DFT results

Crystal & Space group & System & Method & Remark & Result & experimental value \\
\hline
ZrHf3CN3 & #38 & - & r2SCAN & - & DOS near EF (about ±0.2 eV) 0.269 states/eV per atom & - \\
InPd & #156 & - & r2SCAN & doubtful & DOS near EF (about ±0.2 eV) 0.413 states/eV per atom; average Fermi velocity 6.302 10⁵ m/s & - \\
NiPtGeSi & #6 & external pressure of 5 GPa & PBE & - & DOS near EF (about ±0.2 eV) 0.350 states/eV per atom & - \\
Mo3C2 & #194 & - & r2SCAN & - & DOS near EF (about ±0.2 eV) 0.575 states/eV per atom & - \\
PtNbS4 & - & freestanding sheet, biaxially strained in plane by +2.4% & PBEsol & doubtful: the average over energy may be far from the value at the Fermi level itself, and can even change the other way & DOS near EF (about ±0.2 eV) 0.579 states/eV per atom & - \\
SrAg2Si2 & I4/mmm & at 4 GPa & PBEsol & - & DOS near EF (about ±0.2 eV) 0.283 states/eV per atom & - \\
BiIn2F & #129 & biaxially strained by -1.6% in the (001) plane & LDA & - & DOS near EF (about ±0.2 eV) 0.255 states/eV per atom; strain energy 3.047 meV atom⁻¹; average in-plane stress (tensile positive) -1.304 GPa & - \\
Nb2CSi & #26 & - & PBEsol & - & DOS near EF (about ±0.2 eV) 0.367 states/eV per atom & - \\
B20 MnSi & P213 & +1% biaxial strain in the (001) plane & PW91 & - & DOS near EF (about ±0.2 eV) 0.639 states/eV per atom; spin polarisation of the electronic states near the Fermi level -46.10 %; maximum local spin moment 0.954 Bohr magnetons & unstrained MnSi (B20, P213): ordered moment = 0.4 μB (for Mn, approximate, low-temperature helical phase) \\
InLi2Sb & #123 & biaxially strained by +2.4% in the (001) plane & PBE+D3(BJ) & - & DOS near EF (about ±0.2 eV) 0.305 states/eV per atom & - \\
Zn2NdSi2 & #139 & external pressure of 4 GPa & PBEsol & - & DOS near EF (about ±0.2 eV) 1.438 states/eV per atom; spin polarisation of the electronic states near the Fermi level 69.42 %; maximum local spin moment 3.089 Bohr magnetons & - \\
InBSb2 & #156 & - & LDA & - & DOS near EF (about ±0.2 eV) 0.238 states/eV per atom; average Fermi velocity 4.482 10⁵ m/s & - \\
NiPt3GeSi3 & #6 & external pressure of 8 GPa & WC & - & DOS near EF (about ±0.2 eV) 0.257 states/eV per atom & - \\
W2Ta3C5 & #12 & in the unit cell of Ta3Nb2C5 & MS2 & - & DOS near EF (about ±0.2 eV) 0.365 states/eV per atom & - \\
face-centered cubic Ir & - & - & LDA & - & DOS near EF (about ±0.2 eV) 0.917 states/eV per atom; average Fermi velocity 7.899 10⁵ m/s & - \\
MoGeSi & #107 & uniaxially strained by +4.5% along [110] & PBEsol & doubtful & DOS near EF (about ±0.2 eV) 0.130 states/eV per atom & - \\